* HfZrO4 [Pc], Ta on Hf's site next to Y on Hf's site, polar orthorhombic phase, Hf and Zr in alternate (001) planes, charge +1, spin 1/2, about C1 symmetry, nucleus: O with 2 Hf at 2.12 to 2.21 Å, 1 Zr at 2.28 Å and 1 O at 2.33 Å, with the most spin: PBEsol on HSE06 geometries (remark: a lower, rearranged state exists) ¹⁷O Fermi contact term -28.9 MHz, A_dip(¹⁷O) (A∥ = A_iso + 2A_dip) -66.4 MHz, ¹⁷O quadrupole coupling constant -6.05 MHz, Voronoi spin population of the atom 0.433 electrons
* α-aluminium oxide, Y(Al)-C(O), charge +3, spin 1/2, about C1 symmetry, nucleus: O with 4 Al at 1.84 to 2.00 Å, 2.57 Å from the atom with the most spin: r²SCAN on HSE06 geometries (remark: in a test radical the isotropic part was over 25% off the all-electron value) ¹⁷O Fermi contact term -10.8 MHz, A_dip(¹⁷O) (A∥ = A_iso + 2A_dip) -5.92 MHz
* zinc(II) oxide, N(O)-Ag(Zn), charge +3, spin 1/2, about Cs symmetry, nucleus: O with 3 Zn at 1.93 to 2.02 Å and 1 Ag at 2.00 Å, 3.11 Å from the atom with the most spin, mean of 2 alike: PBEsol on HSE06 geometries ¹⁷O Fermi contact term -3.81 MHz, A_dip(¹⁷O) (A∥ = A_iso + 2A_dip) 1.77 MHz, ¹⁷O quadrupole coupling constant -2.54 MHz, Voronoi spin population of the atom -0.011 electrons
* monoclinic hafnium dioxide, W(Hf)-Sr(Hf), charge +1, spin 1/2, about C1 symmetry, nucleus: O with 2 Hf at 2.03 to 2.08 Å, 1 O at 2.07 Å and 1 Sr at 2.37 Å, with the most spin: r²SCAN on HSE06 geometries (remark: this charge is never the stable one; in a test radical the isotropic part was over 25% off the all-electron value) ¹⁷O Fermi contact term -82.6 MHz, A_dip(¹⁷O) (A∥ = A_iso + 2A_dip) -83.0 MHz
* antiferrodistortive strontium titanium oxide, Mo(Ti) center, charge +1, spin 1/2, about C1 symmetry, nucleus: O with 1 Ti at 1.93 Å, 1 Mo at 2.00 Å and 2 Sr at 2.70 to 2.76 Å, 2.0 Å from the atom with the most spin: HSE (remark: some of the distortion may be the host's own) ¹⁷O Fermi contact term 0.73 MHz, A_dip(¹⁷O) (A∥ = A_iso + 2A_dip) -5.98 MHz, ¹⁷O quadrupole coupling constant -1.93 MHz, quadrupole asymmetry parameter 0.27, Voronoi spin population of the atom 0.045 electrons, p-projected spin magnetization within the atom's PAW sphere 0.020 electrons
* quartz-type germanium oxide, Y(Ge) center, charge +1, spin 1, about C1 symmetry, nucleus: O with 1 Ge at 1.71 Å and 1 Y at 2.07 Å, 2.78 Å from the atom with the most spin: HSE (remark: a lower, rearranged state exists; the ground state is unsure) ¹⁷O Fermi contact term -9.37 MHz, A_dip(¹⁷O) (A∥ = A_iso + 2A_dip) -3.12 MHz, ¹⁷O quadrupole coupling constant -5.80 MHz, quadrupole asymmetry parameter 0.23, Voronoi spin population of the atom 0.035 electrons, s-orbital spin population in the atom's PAW sphere 0.002 electrons
* MgO [Fm-3m], B on Mg's site next to Ga on Mg's site, charge +1, spin 1/2, about Cs symmetry, nucleus: O with 1 Ga at 1.96 Å and 4 Mg at 1.99 to 2.12 Å, 2.76 Å from the atom with the most spin, mean of 2 alike: r²SCAN on HSE06 geometries (remark: this charge is never the stable one; in a test radical the isotropic part was over 25% off the all-electron value) ¹⁷O Fermi contact term -48.8 MHz, A_dip(¹⁷O) (A∥ = A_iso + 2A_dip) -4.82 MHz
* zircon (ZrSiO4), H(i)-H(i), charge -1, spin 1/2, about C1 symmetry, nucleus: O with 1 Si at 1.61 Å and 2 Zr at 2.22 to 2.23 Å, 2.23 Å from the atom with the most spin: HSE (remark: this charge is never the stable one) ¹⁷O Fermi contact term 5.27 MHz, A_dip(¹⁷O) (A∥ = A_iso + 2A_dip) -0.86 MHz, Voronoi spin population of the atom 0.021 electrons, s-orbital spin population in the atom's PAW sphere -0.001 electrons, p-projected spin magnetization within the atom's PAW sphere -0.004 electrons
* anatase titania, Mn(Ti) center, charge +1, spin 2, about Cs symmetry, nucleus: O with 1 Mn at 1.88 Å and 2 Ti at 1.95 to 2.02 Å, 1.88 Å from the atom with the most spin, mean of 2 alike: DD-PBE0 on HSE06 geometries (remark: a lower, rearranged state exists; a state with opposed spins is lower; the ground state is unsure) ¹⁷O Fermi contact term -2.91 MHz, A_dip(¹⁷O) (A∥ = A_iso + 2A_dip) -4.04 MHz, ¹⁷O quadrupole coupling constant -3.39 MHz, Voronoi spin population of the atom 0.097 electrons
* bixbyite yttrium(III) oxide, N(O)-N(O), charge -1, spin 1/2, about C2 symmetry, nucleus: O with 4 Y at 2.25 to 2.37 Å, 2.97 Å from the atom with the most spin, mean of 2 alike: DD-PBE0 on HSE06 geometries (remark: this charge is never the stable one) ¹⁷O Fermi contact term -1.22 MHz, A_dip(¹⁷O) (A∥ = A_iso + 2A_dip) -1.28 MHz, ¹⁷O quadrupole coupling constant -0.68 MHz, Voronoi spin population of the atom 0.007 electrons
* indium gallium zinc oxide [P2/m, no. 10], Zn(Ga)-Li(Zn), Ga and Zn ordered in rows, charge -1, spin 1/2, about C1 symmetry, nucleus: O with 2 Ga at 1.85 to 1.90 Å and 1 Zn at 1.99 Å, 2.83 Å from the atom with the most spin: DD-PBE0 on HSE06 geometries ¹⁷O Fermi contact term -4.46 MHz, A_dip(¹⁷O) (A∥ = A_iso + 2A_dip) -5.08 MHz, ¹⁷O quadrupole coupling constant 5.85 MHz, Voronoi spin population of the atom 0.025 electrons
* monoclinic zirconium oxide [P2_1/c, no. 14], Va(O)-Y(Zr), charge 0, spin 1/2, on the O site with 3 Zr at a mean 2.09 Å, about C1 symmetry, nucleus: O with 3 Zr at 2.05 to 2.20 Å, 3.77 Å from the atom with the most spin: PBEsol on HSE06 geometries ¹⁷O Fermi contact term -4.67 MHz, A_dip(¹⁷O) (A∥ = A_iso + 2A_dip) -1.19 MHz, ¹⁷O quadrupole coupling constant 0.82 MHz, Voronoi spin population of the atom 0.033 electrons
* hexagonal La2O3 [P-3m1], Hf on La's site next to interstitial O, charge 0, spin 1/2, about Cs symmetry, nucleus: O with 1 O at 2.13 Å and 5 La at 2.42 to 2.97 Å, with the most spin: HSE (remark: this charge is never the stable one) ¹⁷O Fermi contact term -102 MHz, A_dip(¹⁷O) (A∥ = A_iso + 2A_dip) -76.8 MHz, ¹⁷O quadrupole coupling constant -7.85 MHz, quadrupole asymmetry parameter 0.11, Voronoi spin population of the atom 0.494 electrons, s-orbital spin population in the atom's PAW sphere 0.016 electrons
* beta-Ga2O3 [C2/m], In on Ga's site next to Mg on Ga's site, charge 0, spin 1/2, on the Ga site with 6 O at a mean 2.00 Å and the Ga site with 6 O at a mean 2.00 Å, about C1 symmetry, nucleus: O with 2 Ga at 1.80 to 1.82 Å and 1 Mg at 1.97 Å, 2.87 Å from the atom with the most spin: r²SCAN on HSE06 geometries (remark: in a test radical the isotropic part was over 25% off the all-electron value) ¹⁷O Fermi contact term -9.10 MHz, A_dip(¹⁷O) (A∥ = A_iso + 2A_dip) -10.2 MHz
* bixbyite indium sesquioxide, As(O) center, charge +2, spin 1/2, about C1 symmetry, nucleus: O with 4 In at 2.12 to 2.25 Å, 2.95 Å from the atom with the most spin: PBEsol on HSE06 geometries (remark: this charge is never the stable one) ¹⁷O Fermi contact term -12.9 MHz, A_dip(¹⁷O) (A∥ = A_iso + 2A_dip) -9.52 MHz, ¹⁷O quadrupole coupling constant 1.99 MHz, Voronoi spin population of the atom 0.062 electrons